We ran PBEsol on Hf3Pt5 (Pbam) and found that its K0 is 214 GPa.